non-crystalline GeS2, reaction Ge-S + H2 → Ge-H + H-S of one molecule with one Ge-S bond, at one 2.26 Å bond picked as typical, with the attacked Ge bonded to 4 S, and the leaving S to 2 Ge at an angle of 83° to the bond, with the molecule beside it, before it reacts by r²SCAN+rVV10 (remark: a learned potential made the glass) => atoms-in-molecules (AIM) charge on the Ge undergoing attack 1.40 e, Bader charge of the leaving sulfur -0.70 e, QTAIM charge of the molecule's attacking H atom -0.01 e, transferred-H Bader charge 0.00 e
non-crystalline GeO2, reaction Ge-O + CH3OH → Ge-OCH3 + H-O of one molecule with one Ge-O bond, at one 1.77 Å bond picked for a low transition state, with the attacked Ge bonded to 4 O, and the leaving O to 2 Ge at an angle of 124° to the bond, at the transition state by r²SCAN+rVV10 (remark: a learned potential made the glass) => atoms-in-molecules (AIM) charge on the Ge undergoing attack 2.49 e, Bader charge of the leaving oxygen -1.29 e, net Bader charge on the reacting molecule's O -1.17 e, transferred-H Bader charge 0.64 e
non-crystalline GeSe, reaction Ge-Se + H2O → Ge-OH + H-Se of one molecule with one Ge-Se bond, at one 2.43 Å bond picked for a low transition state, with the attacked Ge bonded to 2 Se and 2 Ge, and the leaving Se to 2 Ge at an angle of 94° to the bond, in the product by r²SCAN+rVV10 (remark: a learned potential made the glass) => atoms-in-molecules (AIM) charge on the Ge undergoing attack 0.76 e, Bader charge of the leaving selenium -0.19 e, net Bader charge on the reacting molecule's O -1.29 e, transferred-H Bader charge -0.04 e
non-crystalline GeSe2, reaction Ge-Se + HF → Ge-F + H-Se of one molecule with one Ge-Se bond, at one 2.44 Å bond picked for a low transition state, with the attacked Ge bonded to 2 Se, and the leaving Se to 2 Ge at an angle of 94° to the bond, with the molecule beside it, before it reacts by r²SCAN+rVV10 (remark: a learned potential made the glass) => atoms-in-molecules (AIM) charge on the Ge undergoing attack 0.71 e, Bader charge of the leaving selenium -0.57 e, net Bader charge on the reacting molecule's F -0.80 e, transferred-H Bader charge 0.70 e